First-principles data

Formula & Space group & System & Method & Result \\
\hline
Hf3Zr2S10 & - & sheet, +1% uniaxial strain along a shortest lattice vector & PBEsol & orientationally averaged effective hole mass (harmonic average) 0.241 m_e; energy relative to the unstrained structure 0.848 meV per atom; uniaxial membrane stress (negative in compression) 0.773 N/m \\
YSc4In2N7 & R3m & -3% biaxial strain in the (11-20) plane & PBEsol & orientationally averaged effective hole mass (harmonic average) 0.396 m_e; energy relative to the unstrained structure 30.48 meV per atom; half-trace of the in-plane stress tensor (compression negative) -13.88 GPa \\
GeF$_2$ & No. 19 & ε$_{biax}$ = -3% in the (100) plane & LDA & orientationally averaged effective hole mass (harmonic average) 2.516 m_e; energy relative to the unstrained structure 3.287 meV per atom; half-trace of the in-plane stress tensor (compression negative) -1.131 GPa \\
InGaN2 & P3m1 & - & r2SCAN & orientationally averaged effective hole mass (harmonic average) 0.241 m_e \\